Formula  Symmetry  System  expt.  Functional  Remark  Result
ilmenite-type O3SnZn  R-3  biaxially strained by +3% in the (0001) plane  -  r2SCAN meta-GGA  without LO-TO splitting  maximum zone-center phonon frequency (no LO-TO splitting) 599 cm⁻¹
In2N4ScY  Cm  -  -  GGA-PBEsol  -  lowest zone-center optical phonon frequency (negative if imaginary) 115.4 cm⁻¹
AlCTi2  R3m  -  AlCTi2 (P63/mmc): resistivity 22.7 μΩ cm (ceramic), resistivity 22.6 μΩ cm (298 K, electrical conductivity)  GGA-PBEsol  -  ρ_ab (phonon-limited, 300 K) 9.634 μΩ·cm; phonon-induced electrical resistivity in the c direction at 300 K 71.19 μΩ·cm; electron-phonon mass enhancement parameter λ 0.160; mean free path of electrons at 300 K 14.12 nm
Cu2CdSiS3Se  Cm  -  -  BLYP+U  doubtful  reciprocal of the direction-averaged inverse hole effective mass 0.493 m₀
CaLaPdZn2  Imm2  biaxially strained by +2.4% in the (100) plane  -  r2SCAN+SOC  -  calculated E_gap 0.00 eV
MoN2  P6_3/mmc  +1.2% uniaxial deformation along [11-20]  -  GGA-PBEsol  without LO-TO splitting  maximum zone-center phonon frequency (no LO-TO splitting) 1134 cm⁻¹
Au4InSn  Cmmm  -  -  HSE06 hybrid DFT  -  formation enthalpy -0.12 eV atom⁻¹
AgO2Rb3  Ibam  -  -  r2SCAN+D3(BJ)  doubtful: it includes the strain energy of another functional's geometry  formation enthalpy -1.00 eV atom⁻¹
CsGaHSb  P3m1  -  -  HSE06 hybrid DFT  -  calculated E_gap 1.25 eV
In4OSTe4  Imm2  -  -  HSE06 hybrid DFT  -  formation enthalpy -0.52 eV atom⁻¹
AlTi3Zn2  P4/mmm  -  -  SOGGA  -  V/N 15.1 Å3/atom
InIr4Y  F-43m  fixed YNi4In cell  -  DFT-LDA  -  N(E) within ~0.2 eV of E_F 0.697 states/eV per atom
Ga3La2Sr  P4/mmm  -  -  vdW-DF3-opt1  -  V/N 26.5 Å3/atom
CdCu2HfS2Se2  Fmm2  -  -  MS-PBEl  doubtful: it includes the strain energy of another functional's geometry  formation enthalpy -0.61 eV atom⁻¹
Zr2CoNi  P21/m  at 12 GPa  -  HSE06 hybrid DFT  -  N(E) within ~0.2 eV of E_F 0.574 states/eV per atom
HgPbSTe  Pmm2  fixed CdHgSTe cell  -  SOGGA  -  lowest zone-center optical phonon frequency (negative if imaginary) -73.00 cm⁻¹
Rh2Ru4TaW  P4/mmm  -  -  GGA-PBEsol  -  formation enthalpy -0.24 eV atom⁻¹
Na2TaBiO6  R3  -  -  r2SCAN meta-GGA  -  V/N 12.4 Å3/atom
In2Ga2S3Te  P3m1  -  -  LAK  -  calculated E_gap 0.95 eV
C2PbSi5  Amm2  -  -  r2SCAN meta-GGA  without LO-TO splitting  maximum zone-center phonon frequency (no LO-TO splitting) 737 cm⁻¹
As3BGa3N  Amm2  -  -  PET-OMAD-S (machine-learned potential)  -  lowest zone-center optical phonon frequency (negative if imaginary) 78.63 cm⁻¹
Mg2Zn3SSe4  Cm  -  -  HSE06 hybrid DFT  -  V/N 23.7 Å3/atom
Hf2PdPt5  I4/mmm  -  -  rSCAN  -  calculated E_gap 0.00 eV
HfRuRhGa  F-43m  +1.5% biaxial strain in the (001) plane  -  HSE06 hybrid DFT  -  calculated E_gap 0.00 eV